First-principles data

Formula	Space group	Case	Functional	Remark	Result
amorphous mixed oxide of indium, gallium and zinc in the atomic proportions 2:3:1	-	Ga atom (bonded to 4 O; 3.87 Å from the defect) at an O vacancy holding two H (charge 0; as two H on metals; the missing O was bonded to 2 In, 1 Ga and 1 Zn; nearest metals In at 1.8 Å, Ga at 2.1 Å, Zn at 2.4 Å, In at 2.4 Å and In at 3.4 Å)	HSE06 on r²SCAN geometries	such values missed their lab check; a learned potential made the glass	quadrupole interaction constant C_Q of the ⁷¹Ga nucleus -16.1 MHz
Cu_Ni substitutional defect at the coincidence interface between NiAl(110) and O-terminated SiO$_{2}$(0001) (α-quartz)	-	A = 1.74 nm² per solute, coincidence lattice of 15:8 surface meshes, azimuthal rotation 30°, SiO$_{2}$ strained by 2.9% and 0.8%	r2SCAN	not checked against measurements; an idealized interface, with no sites tried inside the SiO2; the partner has distorted; the conductor would break within itself first; the fracture surfaces are metastable; the bare oxygen-rich face may have a lower form	ΔE$_{FS}$ of a substitutional solute, bulk NiAl site to NiAl fracture surface (negative if bound) -1.00 eV
TiN(111), with a full layer of F in the places of the next N	-	surface F atom (bonded to 3 Ti; level with the surface's top heavy atom; one of 12 alike)	r²SCAN on r²SCAN+rVV10 geometries	an idealized termination	ground-state Bader charge of F -0.79 e; Bader charge on F in the core-hole state, including the charge of the hole -0.06 e
the gas-phase dissociative electron attachment e⁻ + BHCl → BH + Cl⁻	-	-	B2GP-PLYP-D3(BJ)//ωB97X-D3(BJ)	not checked against measurements	thermodynamic energy threshold E$_{thr}$ at 0 K 0.99 eV
WOF$_{4}$ adsorbed on α-cristobalite SiO$_{2}$(101) with 4.9 × 10¹⁴ single silanols per cm²	-	non-dissociative adsorption, θ = 0.61 nm⁻²	r²SCAN+rVV10	-	net charge of the adsorbed species by Bader partitioning -0.06 e; E$_{vac}$(after adsorption) − E$_{vac}$(before adsorption) 0.28 eV
water-induced Ge–O bond scission in the SiGe-oxide model cluster Ge(OH)$_{3}$-OSiH$_{3}$ in aqueous media	-	microsolvated by 3 additional waters, in pure water, associative channel, not the lowest located	PBE0-D3(BJ)/SMD//B3LYP-D4	this method missed its lab check	Gibbs energy of activation at 25 °C taken as the largest increase from the reactants or any preceding minimum 51.3 kJ/mol
interstitial H near the interface of amorphous Al2O3 on amorphous SiO2	-	0.3 Å into the amorphous SiO2 from interface 2, bonded to 1 O at charge +1, bonded to 1 Al at charge -1	r2SCAN	one site in one model; a metastable level in HSE06; a lower state of another sort isn't counted; the H stays a proton, with its electrons on the stack's own atoms; its depth differs with its charge; the same calculation in HSE06 missed its lab check	E(+1/0) − E$_{V}$, with E$_{V}$ of amorphous Al$_{2}$O$_{3}$ 4.29 eV; E(0/-1) − E$_{V}$, with E$_{V}$ of amorphous Al$_{2}$O$_{3}$ 1.59 eV
the gas-phase dissociation SiF3O → SiOF2 + F	-	-	PBE0-D3(BJ)//ωB97X-D3(BJ)	not checked against measurements	0 K bond dissociation energy 4.19 eV
diamond cubic Si	Fd-3m	interstitial F next to interstitial O, charge +1, atom: Si with 1 O at 1.61 Å, 1 F at 1.72 Å and 2 Si at 2.30 Å, 1.6 Å from the defect	PBEsol ΔSCF on r²SCAN geometries	such values missed their lab check; one k-point can split like atoms by about 0.3 eV; the frozen core may make Si's shifts 10 to 20% too large	Si 2p core-level binding energy shift from the defect-free crystal 2.03 eV
beta-silicon nitride	P6$_{3}$/m	Si-site Ti (TiSi), charge -2, spin 1, about Cs symmetry, nucleus: Si with 4 N at 1.65 to 1.77 Å, 2.82 Å from the atom with the most spin	HSE06	-	spin-up minus spin-down electron count in the atom's Voronoi cell 0.023 electrons; l = 0 projected spin population in the atom's PAW sphere 0.002 electrons; p-orbital spin population in the atom's PAW sphere 0.003 electrons; d contribution to the site's PAW-sphere spin magnetisation 0.006 electrons
amorphous mixed oxide of indium, gallium and zinc in the atomic proportions 5:1:3	-	O atom (bonded to 3 In and 1 Zn; 3.27 Å from the defect) at interstitial H (charge -1; as H on metal; nearest metals Zn at 1.7 Å, In at 2.0 Å, In at 3.0 Å, Zn at 3.1 Å and In at 3.5 Å)	r2SCAN	not checked against measurements; a learned potential made the glass; usually not the lowest form at this charge; without the cell's charged background, about 0.2 eV higher per unit of positive charge; with the core hole its sign may differ	initial-state contribution to the O 1s binding energy shift from the average over O atoms in the defect-free film -0.47 eV; O 1s binding energy shift in the initial-state approximation, relative to the same atom without the defect -0.09 eV
adsorbed Al(C$_{2}$H$_{5}$)Br on Al-terminated Al$_{3}$Ta(110)	-	-	r²SCAN+rVV10//rev-vdW-DF2	the same calculation in rev-vdW-DF2 missed its lab check	formation energy ΔE$_{f}$ with respect to solid aluminum and gaseous HBr, CH$_{4}$ and H$_{2}$ -0.74 eV